DFT results

Q: What does GGA-PBEsol give for Rb1 Rh1 Se2 [R-3m, #166]?
A: The bulk modulus is 59 GPa.

Q: What does vdW-DF-cx give for Cu1 Pt5 [P4/mmm, #123]?
A: The volume is 15 Å³/atom.

Task: estimate the HSE result for C1 Ge7 Si2 [R3m, #160].
Answer: computed band gap 0.0 eV

Task: estimate the HSE06+D3 result for C6I6 (hexaiodobenzene) [P21/c, #14] (-2.25% biaxial strain parallel to (001), zero out-of-plane strain).
Answer: mean distance to the nearest neighbour 1.745 Å, shortest distance from I to its first shell of neighbours 2.087 Å and longest distance from I to its first shell of neighbours 2.092 Å

Q: What does r²SCAN give for Ge2 Mn2 U1 [I4/mmm, #139] (+1.2% isotropic strain within the (001) plane)?
A: The density of states within about 0.2 eV of the Fermi level is 0.715 states/eV per atom, the spin polarisation near the Fermi level is -3.56 % and the largest spin moment on one atom is 3.759 μB.

Task: estimate the r²SCAN result for Co5 Ga6 [Immm, #71] ([100] axis strained uniaxially by +2%).
Answer: energy relative to the unstrained cell 3.627 meV/atom and uniaxial stress, positive in tension 4.896 GPa

Q: What does GGA-PBEsol give for Ag4 Cd1 Sc5 [P4/mmm, #123] (lattice fixed to that of Sc5Ag4In)?
A: The density of states within about 0.2 eV of the Fermi level is 0.901 states/eV per atom.

Q: What does GW (G0W0@r²SCAN) give for Li3SbO4 (lithium orthoantimonate) [C2/m, #12]?
A: The computed smallest direct gap is 5.194 eV.